Computed values

- α-quartz SiO2, oxygen self-interstitial, charge -2, C1 symmetry: RPBE at r2SCAN's lattice d_min(O–Si) at the defect (72-atom host supercell, 1 k-point) 1.674 Å
- H interstitial in amorphous In-Zn-O (In:Zn = 1:3), mean over sites: HSE06 (relaxed in HSE06) (remark: a learned potential made the glass; not checked against measurements) lowest single-hop oxygen-to-oxygen proton migration barrier, charge +1 0.61 eV
- surface reaction CHCHCHCCH_ads → CHCHCH_ads + CHC_ads on TaSi2(10-12), Si termination: harmonic transition-state theory on r2SCAN+rVV10//rev-vdW-DF2 (remark: the same calculation in rev-vdW-DF2 missed its lab check on barriers) log10 k_fwd (s⁻¹) at 200 °C -0.5, log10 k_fwd (s⁻¹) at 300 °C 1.9, log10 k_fwd (s⁻¹) at 400 °C 3.6, log10 of the backward rate constant in site⁻¹ s⁻¹ at 300 °C and unit coverages -6.9
- H-passivated Si(111) surface with one H bonded to each top-layer Si, band of the rock of CH3 bonded to Si (mixed with the antisymmetric Si-C stretch of CH3 bonded to Si; the 2nd highest in wavenumber of 3 such; 2 modes per cell) at the reacting site after the step Si-H* + SiMe3(NMe2) → Si-SiMe3* + HNMe2, 1.2 nm² cell: rev-vdW-DF2 (remark: not checked against measurements; the product may have lower forms) infrared band strength per cell for out-of-plane polarisation 0.0 km/mol
- α-Al2O3, complex formed by silicon at the aluminum position and an aluminum-site vacancy, charge -1, spin 1/2, about C1 symmetry, nucleus: O with 3 Al at 1.77 to 1.84 Å, 2.7 Å from the atom with the most spin: r2SCAN on HSE06 geometries e²qQ/h for ¹⁷O 3.81 MHz, net spin within the atom's Voronoi cell 0.036 electrons
- hydroxylated monoclinic HfO2(-111) surface (2.3 terminal OH/nm², 2.3 bridging OH/nm²), surface O atom (bonded to 3 Hf, and to Cl of the adsorbate; 1.1 Å below the adsorbate-free surface's top heavy atom) beside intact adsorbed ClF3, coverage 0.76 per nm²: r2SCAN ΔSCF on r2SCAN+rVV10 geometries (remark: its lab check passed, but had no case like this; partly dissociated, with a bond stretched by over 18%; at best metastable, as a reacted form is lower) EB(O 1s) (adsorbate-free surface E_vac = 0, calibrated to one experimental line) 536.17 eV, XPS chemical shift of O 1s from the substrate component 0.97 eV, O 1s initial-state shift vs. the substrate line 1.13 eV, O 1s core-level shift from the substrate line (final-state part only) -0.16 eV
- HfIrGe [Pnma], r2SCAN structure, axes b < a < c: DFT-PBEsol product of bulk resistivity and electron mean free path for current along a, with constant mean free path 22.6 ×10⁻¹⁶ Ω m², ρλ along the b axis at constant λ 20.8 ×10⁻¹⁶ Ω m², c-axis ρ₀λ figure of merit in the constant-mean-free-path approximation 14.7 ×10⁻¹⁶ Ω m², product of bulk resistivity and electron mean free path ρ0λ (constant λ, conductivity averaged over directions) 18.7 ×10⁻¹⁶ Ω m²
- clean (0001) facet of Ru, inhibitor layer of hexanethiol (bound by HexSH → C6H13S* + ½ H2), 1.57 nm² cell: optB88-vdW//r2SCAN+rVV10 (remark: r2SCAN+rVV10 missed its lab check on layers' densities and losses) reaction energy per additional molecule on increasing the coverage from 3.8 to 4.4 nm⁻² -2.62 eV, reaction energy per additional molecule on increasing the coverage from 4.4 to 5.1 nm⁻² -2.04 eV, reaction energy per additional molecule on increasing the coverage from 5.1 to 5.7 nm⁻² -2.10 eV, reaction energy per additional molecule on increasing the coverage from 5.7 to 6.3 nm⁻² 0.06 eV
- amorphous InGaZnO4, H atom (neighbours In at 1.90 Å (which has 5 O), Zn at 2.12 Å (4 O), Ga at 2.14 Å (4 O); nearest O at 2.50 and 2.52 Å) at interstitial H (charge -1; as H on metal; nearest metals In at 1.9 Å, Zn at 2.1 Å, Ga at 2.1 Å, Zn at 2.3 Å and In at 3.1 Å): HSE06 on r2SCAN geometries (remark: such values missed their lab check, which had only other elements; a learned potential made the glass; usually not the lowest form at this charge) C_Q(²H) 0.036 MHz, asymmetry parameter η of the electric field gradient tensor 0.31
- rutile SnO2 [P42/mnm], carbon at the oxygen position, charge +4, C relaxed off the site, like an interstitial beside a vacancy, no free-carrier scattering, 1e20 defects/cm³: HSE06 (partly with r2SCAN force constants) + T-matrix and Boltzmann transport (remark: the same calculation in r2SCAN missed its lab check on dopants that give free carriers; rough, as a distortion around the defect is nearly unstable) mode-averaged phonon scattering rate at 1.5 THz due solely to defect-induced mass disorder 0.00076 ns⁻¹, mode-averaged phonon scattering rate at 2 THz due solely to defect-induced mass disorder 0.0022 ns⁻¹, mode-averaged phonon scattering rate at 3 THz due solely to defect-induced mass disorder 0.0089 ns⁻¹, mode-averaged phonon scattering rate at 4 THz due solely to defect-induced mass disorder 0.034 ns⁻¹, mode-averaged phonon scattering rate at 6 THz due solely to defect-induced mass disorder 0.61 ns⁻¹, mode-averaged phonon scattering rate at 8 THz due solely to defect-induced mass disorder 9.9 ns⁻¹
- the gas-phase reaction PMe2(NCO) → PMe2 + NCO: a collision-limit estimate on PBE0-D3(BJ) (remark: not checked against measurements) log10(k∞,max/s⁻¹) at 200 °C -22.6, log10(k∞,max/s⁻¹) at 300 °C -15.5, log10(k∞,max/s⁻¹) at 400 °C -10.4
- Cu [Fm-3m], under a constant hydrostatic tension of 2 GPa, in tension along [100], other stresses relaxed, stress and strain counted from the hydrostatic state: DFT-r2SCAN (remark: past the first instability in r2SCAN) transverse strain along [010] at 12.5% tensile strain -3.8 %, transverse strain along [010] at 15% tensile strain -4.2 %, transverse strain along [010] at 17.5% tensile strain -4.6 %, transverse strain along [010] at 20% tensile strain -4.9 %, transverse strain along [010] at 22.5% tensile strain -5.2 %, transverse strain along [010] at 25% tensile strain -5.5 %
- gas-phase reaction of Ir(CH2CHCH2)(CO)2 with H2 giving the oxidative-addition product IrH2(CH2CHCH2)(CO)2: PW6B95-D3(BJ) on a saddle from the learned potential OrbMol-v2 (remark: not checked against measurements; DFT didn't confirm this saddle) saddle-point electronic energy relative to the reactant asymptote on the singlet PES (step 2 of 2) 32.1 kJ mol⁻¹
- scission of surface-bound CNH2 into surface-bound NH2 and a carbon adatom on Mo(111): r2SCAN+rVV10//rev-vdW-DF2 (remark: not checked against measurements) reaction energy E_rxn, non-interacting separate adsorbates -0.70 eV
- a-Si3N4 with an areal density of 4.3 per nm² for NH2 and 4.3 per nm² for NH, reaction [C5H7O2]* + Ti(NMe2)4 → NMe2* + [C5H7O2]Ti(NMe2)3 (Ti(NMe2)4 = tetrakis(dimethylamido)titanium) at a full inhibitor layer of acetylacetone (enol) (bound by Hacac + NH2* → C5H7O2* + NH3; 3.4 per nm²), 1.16 nm² cell, gas at 10 Pa: transition-state theory on rev-vdW-DF2//r2SCAN+rVV10 (remark: not checked against measurements; from a constrained structure, not a true saddle; its edge-sharing tetrahedra may be unusually reactive; one patch of a glass that a learned potential made; the final products' energy is unknown; the slab has a lower form; with estimated vibrations) log10 of the net rate per site in s⁻¹ at 150 °C, ignoring competing reactions -61.4, log10 of the net rate per site in s⁻¹ at 250 °C, ignoring competing reactions -50.4, log10 of the net rate per site in s⁻¹ at 350 °C, ignoring competing reactions -43.0
- polar orthorhombic (Pca21) ZrO2, (011) film at +1% biaxial strain: r2SCAN+rVV10 (remark: not checked against measurements) cell parameter a 5.323 Å, cell parameter b 5.062 Å, lattice constant c 5.091 Å
- adsorbed cyclo-CH2CH2CH2CH2CHCH on the (0001) surface of cobalt: r2SCAN+rVV10//rev-vdW-DF2 (remark: the same calculation in rev-vdW-DF2 missed its lab check) adsorbate binding energy (negative = attractive) -1.29 eV, formation energy relative to CH4(g) and H2(g) 4.62 eV
- 3C-SiC (F-43m) with As on 1.56% of the Si sites (7.6×10²⁰ cm⁻³), periodic array of neutral dopants, at the undoped r2SCAN lattice, no spin-orbit coupling: TASK on r2SCAN geometries (remark: the same calculation in HSE06 missed its lab check) computed band gap change of the undoped host at the same electron concentration in a jellium background -0.023 eV, Drude effective mass of the pure host with as many conduction electrons on a homogeneous positive background 0.321 m_0, unscreened plasma energy ħω_p of the undoped host at the same electron density in jellium 1.80 eV
- monolayer SnSe2 on monolayer GaSe (parallel, AbbA BcA stacking), sites lettered from the bottom, anions in capitals, strained to a common lattice: HSE06-D3(BJ) on r2SCAN+rVV10 geometries (remark: not checked against measurements) electrostatic potential jump from the vacuum below to the vacuum above -46.1 mV
- the aqueous conversion of [Zn(C2H4N4)(H2O)5]²⁺ (octahedral, singlet, ligand bound by 1 ring N, protonated at ring N) to [Zn(C2H4N4)(H2O)4]²⁺ (trigonal bipyramidal, singlet, ligand bound by 1 ring N, protonated at ring N), balanced by liquid water; ligand, in any protonation state: 3-amino-1,2,4-triazole: LC-ωPBE-D3(BJ)/SMD//B3LYP-D4 with no outer waters (remark: not checked against measurements) standard Gibbs energy change (ΔG°, 25 °C) 4.0 kJ mol⁻¹
- aqueous-phase scission of the silicon–oxygen bond in SiF3-OSiH3 (a molecular model for SiO2) by the H2PO4⁻ ion, 3 further explicit waters, etchant at 1 mol/L, associative path: ωB97M-V/SMD//B3LYP-D4 (remark: this method missed its lab check) Gibbs free energy of the reactant complex relative to the separated reactants at 25 °C 21.6 kJ mol⁻¹, Gibbs energy change from the separated reactants to the first intermediate (adduct) at 25 °C -19.0 kJ mol⁻¹, ΔG of TS2 vs. separated reactants (Si–O formation, 25 °C) -2.6 kJ mol⁻¹, relative free energy at 25 °C of the adduct formed as the second intermediate, with the sum of the isolated reactants set to zero -19.0 kJ mol⁻¹, G_rel of the 3rd TS (2 H transfers, T = 25 °C, separated reactants as reference) 4.1 kJ mol⁻¹, relative free energy ΔG of the adduct INT3 at 25 °C with the separated reactants as reference 2.2 kJ mol⁻¹
- amorphous mixed oxide of indium, gallium and zinc in the atomic proportions 4:1:1, Zn atom (bonded to 4 O; 3.67 Å from the defect) at an O vacancy (charge +2; the missing O was bonded to 3 In and 1 Ga; nearest metals Ga at 1.6 Å, In at 2.1 Å, In at 2.5 Å, In at 2.8 Å and In at 3.3 Å): LAK on r2SCAN geometries (remark: such values missed their lab check; a learned potential made the glass) ⁶⁷Zn quadrupole coupling constant (C_Q) 26.3 MHz
- Sc-doped tetragonal (P42/nmc) ZrO2 with Sc on 6.25% of cation sites and compensating vacancies on 1.56% of O sites, clamped to the polar phase's (001) plane at -1% biaxial strain, in its own lowest orientation, one quasi-random Zr30Sc2O63 cell: r2SCAN+rVV10 (remark: this method missed its lab check) total energy relative to the ferroelectric orthorhombic (Pca2_1) film 9.1 meV per formula unit
- gas-phase reaction BiCl3 + HF → BiFCl2 + HCl: CCSD(T)//PBE0-D3(BJ) (remark: not checked against measurements; the barrier from the reactants' complex may be much higher) enthalpy of activation, ΔH‡, at T = 298 K for a single step, with separated reactants as the zero of enthalpy 46.5 kJ mol⁻¹